[DFT-r2SCAN] Cs2TlLaF6 (space group P21/c, monoclinic): field gradient Vzz (Cs) = -4.46 ×10²¹ V/m², field gradient's asymmetry (Cs) = 0.37, quadrupole coupling size (Cs) = 0.370 MHz, highest NQR line (Cs) = 0.078 MHz, field gradient Vzz (Tl) = -2.16 ×10²¹ V/m², field gradient's asymmetry (Tl) = 0.79
[r2SCAN+rVV10] InTeAt (space group P21/c, monoclinic): field gradient Vzz (At) = 123 ×10²¹ V/m², field gradient's asymmetry (At) = 0.06
[DFT-r2SCAN] CaLaRh2Al (space group Imm2, orthorhombic): field gradient Vzz (Ca) = -2.67 ×10²¹ V/m², field gradient's asymmetry (Ca) = 0.39, quadrupole coupling size (Ca) = 2.63 MHz, highest NQR line (Ca) = 0.555 MHz, field gradient Vzz (La) = -8.74 ×10²¹ V/m², field gradient's asymmetry (La) = 0.09
[r2SCAN+rVV10] Sn4SI6 (space group C2/m, monoclinic): field gradient Vzz (S) = 2.00 ×10²¹ V/m², field gradient's asymmetry (S) = 0.28, quadrupole coupling size (S) = 3.35 MHz, highest NQR line (S) = 1.70 MHz
[DFT-r2SCAN] Zr2CuGa3 (space group Fmmm, orthorhombic): field gradient Vzz (Cu) = 0.52 ×10²¹ V/m², field gradient's asymmetry (Cu) = 0.37, quadrupole coupling size (Cu) = 2.77 MHz, highest NQR line (Cu) = 1.42 MHz
[DFT-r2SCAN] AgPd2Te3 (space group P-3m1, trigonal): field gradient Vzz (Ag) = -1.95 ×10²¹ V/m², field gradient's asymmetry (Ag) = 0.00, field gradient Vzz (Te) = 13.5 ×10²¹ V/m², field gradient's asymmetry (Te) = 0.84
[r2SCAN+U] SrEuNiO2Br2 (space group I4mm): field gradient Vzz (O) = 5.97 ×10²¹ V/m², field gradient's asymmetry (O) = 0.25, quadrupole coupling size (O) = 3.70 MHz, highest NQR line (O) = 1.10 MHz
[r2SCAN+U+rVV10] HfVI6 (space group P-31m, trigonal): field gradient Vzz (Hf) = -3.86 ×10²¹ V/m², field gradient's asymmetry (Hf) = 0.00, quadrupole coupling size (Hf) = 314 MHz, highest NQR line (Hf) = 67.3 MHz, field gradient Vzz (V) = -0.02 ×10²¹ V/m², field gradient's asymmetry (V) = 0.00
[r2SCAN+U] FeInF6 (space group R-3, rhombohedral): field gradient Vzz (Fe) = -0.59 ×10²¹ V/m², field gradient's asymmetry (Fe) = 0.01, field gradient Vzz (In) = -1.01 ×10²¹ V/m², field gradient's asymmetry (In) = 0.01, quadrupole coupling size (In) = 18.8 MHz, highest NQR line (In) = 3.14 MHz
[DFT-r2SCAN] Ba3SiO3(PO4)(OH) (space group C2, monoclinic): field gradient Vzz (P) = -0.70 ×10²¹ V/m², field gradient's asymmetry (P) = 1
[DFT-r2SCAN] Co3Sn2Se2 (space group R-3m, rhombohedral): field gradient Vzz (Co) = 2.28 ×10²¹ V/m², field gradient's asymmetry (Co) = 0.38, quadrupole coupling size (Co) = 23.2 MHz, highest NQR line (Co) = 4.89 MHz, field gradient Vzz (Se) = -7.16 ×10²¹ V/m², field gradient's asymmetry (Se) = 0.00
[DFT-r2SCAN] Mg2Ag7Sn2Sb (space group Cmmm): field gradient Vzz (Sb) = -4.97 ×10²¹ V/m², field gradient's asymmetry (Sb) = 0.34, quadrupole coupling size (Sb) = 65.3 MHz, highest NQR line (Sb) = 19.2 MHz